Calculated properties

the reaction RuCl2(CO)3* → RuCl(CO)3* + Cl* on Ru(0001) precovered with 7.9 CO per nm², 1.02 nm² cell by harmonic transition-state theory on rev-vdW-DF2 (remark: this method missed its lab check on clean surfaces' barriers; may be too fast, as any rise to the separated fragments isn't counted) → log10 of the forward rate constant in s⁻¹ (200 °C) 10.0, log10 of the forward rate constant in s⁻¹ (300 °C) 10.4, log10 of the forward rate constant in s⁻¹ (400 °C) 10.7, log10 of the reaction probability per collision from the gas (300 °C, if the layer doesn't block it) 0.0
amorphous multicomponent oxide with In, Ga and Zn cations in a mole ratio of 1:4:1, O atom (bonded to 1 In, 2 Ga and 1 Zn; 3.97 Å from the defect) at interstitial H (charge -1; as a hydroxyl; nearest metals Ga at 2.4 Å, Zn at 2.5 Å, Ga at 2.8 Å, In at 2.8 Å and Zn at 3.0 Å) by r²SCAN (remark: such values missed their lab check; a learned potential made the glass; metals trap two of the electrons, and in HSE06 such forms are almost never as stable as charge +1) → quadrupole coupling C_Q of ¹⁷O 2.94 MHz, field-gradient asymmetry η 0.81
β-silicon nitride in #176, point defect Tc_Si, spin magnetic moments of 1 and 0 μB in charge states -2 and -3, respectively, metastable in charge state -3 by HSE06 (remark: one charge is never the lowest (negative U); a lower electronic state was found; such energies were too low in their lab check) → vertical photoionization energy (electron release from charge -3) 1.06 eV, vertical emission energy if radiative (hole capture at charge -3) 4.71 eV
decomposition of adsorbed Ir(CH2CHCH2)(CO)3 to adsorbed Ir(CH2CHCH2)(CO)2 and adsorbed CO on Ir(211) with 7.7 preadsorbed O atoms per nm², lateral cell area: 1.82 nm² by harmonic transition-state theory on RPBE//rev-vdW-DF2 (remark: an adsorbed state may be short-lived; it may split as it lands; may be too fast, as any rise to the separated fragments isn't counted; the reactant is unbound in this method, so this means little) → log10 of the forward rate constant in s⁻¹ (200 °C) 8.1, log10 of the forward rate constant in s⁻¹ (300 °C) 8.9, log10 of the forward rate constant in s⁻¹ (400 °C) 9.5
the aqueous cleavage of the Si-O bond of Si(OSiH3)(CH3)2-OSiH3 (a cluster model of a low-k organosilicate) by two HF, 3 further explicit waters, etchant at 1 mol/L, its parts already together, direct path with no adduct by LC-ωPBE-D3(BJ)/SMD//B3LYP-D4 (remark: this method missed its lab check) → Gibbs energy of the reactant complex relative to the separated reactants (25 °C) 31.8 kJ/mol, Gibbs energy of the transition state relative to the separated reactants (Si-F forms, Si-O breaks and 5 H transfers, 25 °C) 80.9 kJ/mol, Gibbs energy of the product complex relative to the separated reactants (25 °C) 28.3 kJ/mol
(-111)-oriented monoclinic HfO2 after surface hydroxylation (2.3 × 10¹⁴ terminal and 2.3 × 10¹⁴ bridging OH groups/cm²), surface O atom (bonded to 2 Hf, and to Ta of the adsorbate; 0.6 Å below the adsorbate-free surface's top heavy atom) beside the adsorbed product of the step O-H* + Ta(NMe2)5 → O-Ta(NMe2)4* + HNMe2, θ = 0.76 nm⁻² by PBEsol ΔSCF on r²SCAN+rVV10 geometries (remark: its lab check passed, but had no case like this; the product may have lower forms) → core-level O 1s binding energy (from the vacuum level of the adsorbate-free surface, calibrated to one measured line) 535.21 eV, core-level O 1s binding-energy shift (relative to the substrate's own line) -0.14 eV
HZO in #7, (Ti_Hf + N_O) complex, polar orthorhombic phase, Hf and Zr in alternate (001) planes, charge -1, on the O site with 2 Hf at 2.12 to 2.24 Å and 2 Zr at 2.15 to 2.26 Å, atom: Ti with 1 N at 1.90 Å and 6 O at 1.95 to 2.36 Å, part of the defect by HSE06 ΔSCF on r²SCAN geometries (remark: such values missed their lab check, which had only other elements) → core-level Ti 2p binding-energy shift (relative to Ti on Hf's site at charge 0) -0.97 eV
germanium-I, (H_i + In_Ge) complex, minimum-energy configuration at every charge state by HSE06 (remark: it may have changed its form) → change in formation energy at +2% biaxial strain in the (001) plane in the most favourable orientation (charge 0) -260 meV, change in formation energy at +1% strain under uniaxial stress along [110] in the most favourable orientation (charge 0) -72 meV
monoclinic zirconium oxide in #14, (Ta_Zr + Cl_O) complex, charge -1, spin 1/2, on the O site with 3 Zr at a mean 2.09 Å, about C1 symmetry, nucleus: O with 2 Zr at 2.06 to 2.13 Å and 1 Ta at 2.09 Å, 2.09 Å from the atom with the most spin by r²SCAN on HSE06 geometries (remark: this charge is never the stable one) → net spin on the atom (in its Voronoi cell) 0.024 electrons
gaseous ScH2(OH), name: dihydrido(hydroxo)scandium by binary-encounter-Bethe (BEB) theory on G0W0 levels//ωB97X-D3(BJ) (remark: not checked against measurements) → electron-impact ionization rate coefficient (Maxwellian electrons, kT = 2 eV) 3.1e-16 m³/s, electron-impact ionization rate coefficient (Maxwellian electrons, kT = 3 eV) 2.3e-15 m³/s, electron-impact ionization rate coefficient (Maxwellian electrons, kT = 5 eV) 1.3e-14 m³/s, electron-impact ionization rate coefficient (Maxwellian electrons, kT = 10 eV) 5.9e-14 m³/s
Si(100)-2×1 fully covered by Cl-Si-Si-Cl dimers, one impact of a neutral 25 eV Kr atom, incidence normal to the surface, impact site 0.1 Å from the uppermost Si atom, passing 0.75 Å from Cl sitting 1.9 Å above the top and 0.10 Å from Si sitting at the top, target at 0 K, depths relative to the host's topmost atom, positive down by r²SCAN molecular dynamics (remark: one trajectory, not a mean) → depth of the projectile (at 1.3 fs) -5.69 Å, depth of the projectile (at 9.8 fs) -5.04 Å, depth of the projectile (at 18.5 fs) -4.39 Å, depth of the projectile (at 27.4 fs) -3.75 Å, depth of the projectile (at 33.6 fs) -3.37 Å, depth of the projectile (at 40.3 fs) -3.05 Å
interstitial O in a-InGaZnO4 at a reduced density of 5.53 g/cm³, where the defect of charge 0 is a peroxide species, first O coordinated to Ga at 1.87 Å and Zn at 1.95 Å, second to Zn at 1.96 and 2.19 Å by r²SCAN (remark: a learned potential made the glass; not checked against measurements, and a related check on crystals missed; a single hole may be bound too weakly; one site in one model) → transition level below conduction band (-1/-2) 0.99 eV, transition level above valence band (-1/-2) 0.51 eV
adsorbed CH3 on Al-terminated Al3Ta(110) carrying 9.3 pre-adsorbed C per nm², lateral cell area: 1.4 nm² by r²SCAN+rVV10//rev-vdW-DF2 (remark: the same calculation in rev-vdW-DF2 missed its lab check on clean surfaces; the surface itself rearranges; the layer rearranges into a lower form than its reference; the layer has a lower arrangement that the search missed; the search may have missed a lower arrangement of the layer; may include a further rebuilding of the surface) → adsorption energy (negative if bound) -2.62 eV
one O atom on free-standing monolayer h-BN with a 21.8° tilt grain boundary of pentagons and heptagons containing B–B bonds, relaxed defect not equivalent on both faces, the upper face chosen by convention by RPBE-D3(0) on r²SCAN+rVV10 geometries (remark: r2SCAN+rVV10 missed the one such barrier measured; bonds of the sheet break open; only between two bound sites, not for getting free; leaving the opening costs more; partly strain, at r2SCAN+rVV10's lattice constant) → barrier to pass through the sheet from where it lands (from above) 2.29 eV, barrier to pass through the sheet from where it lands (from below) 1.12 eV
vanadium disilicide in #180, P at a vacancy trap on the V sublattice, P coordinated by 8 Si and 4 V, one Si atom displaced from its own site onto the V sublattice by r²SCAN (remark: rough, from a coarse k-mesh) → relaxation volume 2.8 Å³
amorphous Ga-Zn oxide (Ga:Zn = 2:1), O atom (bonded to 2 Ga and 1 Zn at 1.83 to 1.99 Å), defect-free, quenched sample 6 by r²SCAN with semicore states (remark: such values missed their lab check; a learned potential made the glass) → quadrupole coupling C_Q of ¹⁷O 5.92 MHz